Calculated properties

We ran DFT (r2SCAN) on tetragonal Cr2NiPt9 (P4/mmm) and found that its Cr 3d PDOS at EF (states/eV/Cr atom) is 1.24, its Ni 3d PDOS at EF (states/eV/Ni atom) is 1.87 and its Pt 5d PDOS at EF (states/eV/Pt atom) is 1.07.
When Sc4AuC2P (P-6m2) is calculated with DFT (r2SCAN), the Sc 3d PDOS at EF (states/eV/Sc atom) is 0.20, the Au 5d PDOS at EF (states/eV/Au atom) is 0.025, the C 2p PDOS at EF (states/eV/C atom) is 0.055 and the P 3p PDOS at EF (states/eV/P atom) is 0.34.
We ran DFT (r2SCAN) on Y2IrAg (Fm-3m) and found that its Y 4d PDOS at EF (states/eV/Y atom) is 0.58, its Ir 5d PDOS at EF (states/eV/Ir atom) is 0.40 and its Ag 4d PDOS at EF (states/eV/Ag atom) is 0.065.
When hexagonal B6HfZr2 (P6/mmm) is calculated with DFT (r2SCAN), the Hf 5d PDOS at EF (states/eV/Hf atom) is 0.17, the Zr 4d PDOS at EF (states/eV/Zr atom) is 0.19 and the B 2p PDOS at EF (states/eV/B atom) is 0.032.
When tetragonal Cu2InNiS4 (I-42m) is calculated with DFT (r2SCAN), the Cu 3d PDOS at EF (states/eV/Cu atom) is 0.22, the Ni 3d PDOS at EF (states/eV/Ni atom) is 0.56, the In 5s PDOS at EF (states/eV/In atom) is 0.012, the In 5p PDOS at EF (states/eV/In atom) is 0.028 and the S 3p PDOS at EF (states/eV/S atom) is 0.20.
When tetragonal PdPt2Zn3 (P4/mmm) is calculated with DFT (r2SCAN), the Pd 4d PDOS at EF (states/eV/Pd atom) is 0.12, the Pt 5d PDOS at EF (states/eV/Pt atom) is 0.13 and the Zn 3d PDOS at EF (states/eV/Zn atom) is 0.008.
When rhombohedral Ca4Te3 (R-3m) is calculated with r2SCAN+rVV10, the Ca 3d PDOS at EF (states/eV/Ca atom) is 0.17, the Te 5s PDOS at EF (states/eV/Te atom) is 0.001 and the Te 5p PDOS at EF (states/eV/Te atom) is 0.007.
When monoclinic Cu2RuSc8 (C2/m) is calculated with DFT (r2SCAN), the Sc 3d PDOS at EF (states/eV/Sc atom) is 0.44, the Ru 4d PDOS at EF (states/eV/Ru atom) is 0.072 and the Cu 3d PDOS at EF (states/eV/Cu atom) is 0.051.